{"formula": "Fr₂AgF₆", "sg": "Fm3̄m", "case": "neutral Ag vacancy defect (v_Ag), 36 atoms per supercell", "xc": "AM05", "remark": "doubtful: the average over energy may be far from the value at the Fermi level itself, and can even change the other way", "density of states within about 0.4 eV of the Fermi level [states/eV per atom]": 1.608}
{"formula": "Ni₃Sn₂", "sg": "C2/m", "case": "As replacing Sn (As_Sn) (6-fold site), 1/12 substitution", "xc": "DFT-LDA", "density of states within about 0.4 eV of the Fermi level [states/eV per atom]": 0.585}
{"formula": "KAuSe", "sg": "Cmcm", "case": "(010) surface, 16.3 Å film", "xc": "optPBE-vdW", "remark": "doubtful: it includes the strain energy of another functional's geometry", "surface energy [J/m2]": 0.3}
{"formula": "CdZn₅S₅Se", "sg": "R3", "case": "neutral Se on the Zn site (Se_Zn) (site 2 of 3), 24 atoms per supercell", "xc": "Hartree-Fock", "calculated widest gap near the Fermi level [eV]": 8.185, "calculated gap between filled and empty levels [eV]": 8.185}
{"formula": "TiPtS₄", "sg": "P3̄m1", "case": "Cl replacing S (Cl_S) (next to 3 Ti), 1/16 substitution", "xc": "rev-vdW-DF2", "substitution energy [eV]": -0.6}
{"formula": "CuAsF5", "sg": "C2/c", "case": "O substituting for F (next to 1 As), 1 in 20", "xc": "r²SCAN+D3(BJ)-ATM", "remark": "not the ground state", "net spin moment of the cell [μB]": 5, "largest spin moment on one atom [μB]": 1.052}
{"formula": "TiVN2", "sg": "P4/mmm", "xc": "RPA@PBEsol", "remark": "doubtful: it includes the strain energy of another functional's geometry", "energy of mixing from TiN and VN in the Fm-3m structure [meV/atom]": -2.176}
{"formula": "Al5S8", "sg": "F-43m", "case": "(001) surface, 9.8 Å film", "xc": "r²SCAN+D3(BJ)-ATM", "calculated band gap [eV]": 0.0}